Simulation summary

## Y$_{2}$HfGeO$_{7}$ (space group Cm, No. 8)
SevenNet-0 (machine-learned potential) results
wavenumber of the lowest-lying optical phonon at the Brillouin zone centre (negative if imaginary): 93.80 1/cm

## ScInN2 (space group P3m1)
GGA-PBE results
wavenumber of the lowest-lying optical phonon at the Brillouin zone centre (negative if imaginary): 119.2 1/cm
average high-frequency dielectric constant: 6.950

## Sc2CoMoO6 (space group C2/m)
SevenNet-l3i5 (machine-learned potential) results
wavenumber of the lowest-lying optical phonon at the Brillouin zone centre (negative if imaginary): 28.49 1/cm

## Mg$_{2}$GaVP$_{4}$ (space group I-4, No. 82)
PET-OMAD-S (machine-learned potential) results
wavenumber of the lowest-lying optical phonon at the Brillouin zone centre (negative if imaginary): 86.65 1/cm